Computed values

| Formula | Symmetry | System | Theory | Remark | Result |
|---|---|---|---|---|---|
| HfMoCN | P3m1 | - | SevenNet-l3i5 (machine-learned potential) | - | E_f -0.81 eV/atom |
| Ga2AlSb3 | Pm | - | DFT (r2SCAN) | - | lattice constant a 7.528 Å; unit-cell edge length b 4.354 Å; c 10.65 Å; mass density 5.059 g cm⁻³; mean nearest-neighbour (NN) spacing 2.660 Å; β (conventional cell) 90.05 degrees |
| Co2PSb | P-6m2 | - | DFT (PBE) | - | average DOS within approximately ±0.2 eV of the Fermi level 0.656 states/eV per atom; average electron speed at the Fermi level 4.505 10⁵ m/s |
| HgSn2ZnO4 | P4/nmm | - | MACE-MPA-0 (machine-learned potential) | doubtful: it includes the strain energy of another functional's geometry | E_f -1.06 eV/atom |
| Fe7CoNi6 | P4/mmm | -2.4% uniaxial strain along [001] | DFT (PBEsol) | - | average Poisson strain 1.100 % |
| α-GaPO4 | P3121 | - | RPBE | doubtful | harmonic average of the effective mass of holes over crystal directions 6.023 m0 |
| fluorite-type PtGa2 | - | - | vdW-DF-cx | - | frequency of the lowest Γ-point optical mode (negative values denote imaginary frequencies) 159.8 cm-1 |
| rock-salt HfN | Fm-3m | - | LAK | - | average DOS within approximately ±0.2 eV of the Fermi level 0.303 states/eV per atom; average electron speed at the Fermi level 10.88 10⁵ m/s |
| MnSe2O6 | P21/c | - | LAK | doubtful | electron effective mass 1.19 m0 |
| ScGaO3 | Pnma | - | DFT (PBE) | - | maximum distance from Ga to its first-shell neighbors 2.068 Å |
| Ca2TiSnO6 | P4/mmm | - | MACE-MPA-0 (machine-learned potential) | without LO-TO splitting | ω_max(Γ) 807 cm-1 |
| MnCoB2 | P21/m | - | MACE-MPA-0 (machine-learned potential) | - | Voigt–Reuss–Hill shear modulus 172.1 GPa; Young's modulus (Voigt–Reuss–Hill average) 416.9 GPa |